DFT results

We ran hybrid DFT (HSE06) on a (110)-oriented tetragonal Co-Cu-Al compound Co₂CuAl₃ surface (P4/mmm) (6.0 Å film) (remark: doubtful) and found that its total magnetic moment per atom is 0.47 μ_B/atom. When the (010) surface of BaCaFeN2 (C2/m) (9.9 Å film) is calculated with hybrid DFT (HSE06) (remark: not the ground state), the total magnetic moment per atom is 0.60 μ_B/atom. We ran DFT (r2SCAN) on a 2D sheet of monoclinic VZr₂S₄Te₂ (Cm) (2 layers) and found that its total magnetic moment per atom is 0.16 μ_B/atom. We ran DFT (LDA) on a 2D sheet of rhombohedral copper molybdenum chloride (Cu₂MoCl₆) (R3̄) (1 layer) and found that its total magnetic moment per atom is 0.22 μ_B/atom.